Computed values

We ran MACE-MPA-0 (machine-learned potential) on neutral Va$_\text{Se}$ in ordered Ge$_{0.5}$Sn$_{0.5}$S$_{0.5}$Se$_{0.5}$ (R3m) (28-atom host supercell, chemical potentials taken from the elemental phases) and found that its ΔE$_{f}$ is 1.15 eV. We ran r2SCAN+D3(BJ)-ATM on neutral Va$_\text{Al}$ (site 2 of 2) in ordered Sc$_{0.25}$Ga$_{0.25}$Al$_{0.5}$N (Pm) (32-atom host supercell, chemical potentials taken from the elemental phases) (remark: doubtful: it includes the strain energy of another functional's geometry) and found that its ΔE$_{f}$ is 9.19 eV. We ran SevenNet-0 (machine-learned potential) on a neutral F interstitial in CuAu-ordered InGaSb2 (P-4m2) (32-atom cell, from the pure elements) and found that its ΔE$_{f}$ is -1.81 eV. We ran PET-MAD-S 1.6 (machine-learned potential) on neutral Va$_\text{Li}$ (next to 4 Al and 4 Li) in Al1 Li2 Pd1 (F$\bar{4}$3m) (64-atom host supercell, chemical potentials taken from the elemental phases) and found that its ΔE$_{f}$ is 0.93 eV. When neutral Va$_\text{Hf}$ in C1 Hf1 N1 Zr1 (P4/mmm) (32-atom host supercell, chemical potentials taken from the elemental phases) is calculated with PBEsol, the ΔE$_{f}$ is 5.00 eV. We ran RPBE on neutral Va$_\text{Si}$ (site 3 of 3) in ordered Ge$_{0.625}$Si$_{0.375}$ (P3m1) (32-site supercell, μ_Ge at the Ge-rich limit) (remark: doubtful: it includes the strain energy of another functional's geometry) and found that its ΔE$_{f}$ is 1.92 eV. When neutral Va$_\text{O}$ (5-fold site) in K1 Li1 Mn1 O2 (C2/m) (30-atom host supercell, chemical potentials taken from the elemental phases) is calculated with LDA, the ΔE$_{f}$ is 5.79 eV. When a neutral Sn vacancy in ZnSnO3 (R32) (40-atom cell, from the pure elements) is calculated with TPSS (remark: doubtful: it includes the strain energy of another functional's geometry), the ΔE$_{f}$ is 10.18 eV. When neutral Ta$_\text{Hf}$ (next to 4 Hf and 10 Si) in Hf3 Si8 Ta1 (C222) (24-atom host supercell, chemical potentials taken from the elemental phases) is calculated with LDA (remark: doubtful: it includes the strain energy of another functional's geometry), the ΔE$_{f}$ is 0.42 eV. We ran PBE+D3(BJ) on neutral Va$_\text{Mo}$ (site 1 of 2) in Mo3 Re1 S8 (Imm2) (24-atom host supercell, chemical potentials taken from the elemental phases) and found that its ΔE$_{f}$ is 6.27 eV. When neutral Va$_\text{Fe}$ in B2 Fe1 Ni1 (P2$_{1}$/m) (32-atom host supercell, chemical potentials taken from the elemental phases) is calculated with SevenNet-0 (machine-learned potential), the ΔE$_{f}$ is 1.18 eV. We ran PBEsol on neutral Va$_\text{Y}$ in C15 YIr$_{2}$ (Fd$\bar{3}$m) (24-site supercell, μ_Y at the Y-rich limit) and found that its ΔE$_{f}$ is 3.87 eV. We ran MACE-MPA-0 (machine-learned potential) on neutral Pt$_\text{Ca}$ in Ca1 O4 Pt3 (Pm$\bar{3}$n) (32-atom host supercell, chemical potentials taken from the elemental phases) and found that its ΔE$_{f}$ is 7.87 eV. We ran r2SCAN on a neutral Si vacancy (site 1 of 4) in Sn2Si4C5Ge (P3m1) (36-atom cell, from the pure elements) (remark: doubtful) and found that its ΔE$_{f}$ is -0.97 eV. When neutral Va$_\text{Li}$ in rock salt lithium chloride (Fm$\bar{3}$m) (32-site supercell, μ_Li at the Li-rich limit) is calculated with vdW-DF-cx, the ΔE$_{f}$ is 4.99 eV. We ran PBEsol on a neutral S interstitial in ZrTiS4 (P21/m) (24-atom cell, from the pure elements) and found that its ΔE$_{f}$ is 1.46 eV. When neutral Ge$_\text{Si}$ (site 9 of 9) in ordered Si$_{2.25}$Ge$_{0.75}$N$_{4}$ (P1) (28-atom host supercell, chemical potentials taken from the elemental phases) is calculated with PBE, the ΔE$_{f}$ is 2.55 eV. When neutral Cd$_\text{Zn}$ (site 1 of 2) in Cd3 Mg1 O6 Zn2 (P3m1) (36-atom host supercell, chemical potentials taken from the elemental phases) is calculated with PBEsol (remark: doubtful: it includes the strain energy of another functional's geometry), the ΔE$_{f}$ is 0.70 eV. We ran rev-vdW-DF2 on a neutral Mo vacancy in 2H-MoTe2 (P63/mmc) (24-atom cell, Te-rich) (remark: doubtful) and found that its ΔE$_{f}$ is 2.16 eV. When a neutral Li interstitial in Na3SbO3 (I-43m) (28-atom cell, from the pure elements) is calculated with RPBE (remark: doubtful: it includes the strain energy of another functional's geometry), the ΔE$_{f}$ is 1.23 eV. When neutral Va$_\text{Pb}$ (site 1 of 4) in Pb4 Se4 Sn1 Te1 (Cm) (30-atom host supercell, chemical potentials taken from the elemental phases) is calculated with r2SCAN (remark: doubtful: it includes the strain energy of another functional's geometry), the ΔE$_{f}$ is 1.53 eV. We ran LDA on neutral In$_\text{Ga}$ in As1 Ga1 In2 Sb2 (Pmn2$_{1}$) (24-atom host supercell, chemical potentials taken from the elemental phases) (remark: doubtful: it includes the strain energy of another functional's geometry) and found that its ΔE$_{f}$ is 0.08 eV. When neutral Si$_\text{Pt}$ in Pd1 Pt1 Si1 (F$\bar{4}$3m) (24-atom host supercell, chemical potentials taken from the elemental phases) is calculated with PET-OMAD-S (machine-learned potential), the ΔE$_{f}$ is 2.02 eV. When neutral Mo$_\text{Te}$ in ordered MoS$_{1.5}$Te$_{0.5}$ (P3m1) (24-atom host supercell, chemical potentials taken from the elemental phases) is calculated with PET-OMat-S (machine-learned potential) (remark: doubtful: it includes the strain energy of another functional's geometry), the ΔE$_{f}$ is 3.46 eV. We ran PBEsol on neutral Va$_\text{Ga}$ (next to 4 Sb) in As1 Ga3 Sb2 (I$\bar{4}$m2) (30-atom host supercell, chemical potentials taken from the elemental phases) and found that its ΔE$_{f}$ is 1.84 eV. We ran LAK on a neutral Ta interstitial in TaSTe (I-4m2) (24-atom cell, from the pure elements) (remark: doubtful: it includes the strain energy of another functional's geometry) and found that its ΔE$_{f}$ is -0.68 eV. We ran SevenNet-l3i5 (machine-learned potential) on neutral Nb$_\text{W}$ in ordered Ta$_{0.5}$Nb$_{0.5}$W (P2/m) (32-atom host supercell, chemical potentials taken from the elemental phases) and found that its ΔE$_{f}$ is -0.02 eV. We ran MACE-MPA-0 (machine-learned potential) on neutral Pt$_\text{Ni}$ (site 2 of 2) in Al3 Cu1 Ni1 Pt1 (I4/mmm) (24-atom host supercell, chemical potentials taken from the elemental phases) and found that its ΔE$_{f}$ is -0.50 eV. We ran PBEsol on neutral Va$_\text{N}$ (site 6 of 6) in ordered Ga$_{0.5}$Al$_{0.5}$N (P3m1) (48-atom host supercell, chemical potentials taken from the elemental phases) and found that its ΔE$_{f}$ is 3.89 eV. When neutral Ta$_\text{i}$ in Mo1 S3 Ta1 Te1 (P3m1) (24-atom host supercell, chemical potentials taken from the elemental phases) is calculated with optB88-vdW (remark: doubtful: it includes the strain energy of another functional's geometry), the ΔE$_{f}$ is -0.04 eV. We ran PET-OMat-S (machine-learned potential) on neutral Va$_\text{Sn}$ (site 1 of 2) in Ge6 Si1 Sn5 (P31m) (36-atom host supercell, chemical potentials taken from the elemental phases) and found that its ΔE$_{f}$ is 2.30 eV. We ran SevenNet-0 (machine-learned potential) on neutral Va$_\text{Mg}$ in Cd1 Mg1 O3 Zn1 (P2$_{1}$) (24-atom host supercell, chemical potentials taken from the elemental phases) and found that its ΔE$_{f}$ is 7.68 eV.